LAK on r²SCAN geometries gives an O atom (neighbours Zn at 1.93 Å (which has 4 O), Ga at 2.03 Å (5 O), In at 2.16 Å (6 O); 3.89 Å from the defect) at an O vacancy holding one H (charge -1; as H on metal; the missing O was bonded to 1 In, 1 Ga and 1 Zn; nearest metals Zn at 1.8 Å, In at 2.3 Å, Ga at 2.8 Å, Zn at 3.2 Å and Ga at 3.5 Å) in amorphous InGaZnO_x (In/Ga/Zn molar ratio 1/3/2) (remark: such values missed their lab check; a learned potential made the glass; metals trap two of the electrons, and in HSE06 such forms are almost never as stable as charge +1; includes a lasting rearrangement of the glass; the sign means little, as η is near 1) a C_Q(¹⁷O) of 4.03 MHz and an EFG asymmetry parameter η of 0.94.
r²SCAN+rVV10 predicts that monolayer 1T-SnS2 (free-standing) containing CH_S (remark: not checked against measurements) has a formation energy when neutral (from graphite, H2 gas and α-S) of 3.41 eV.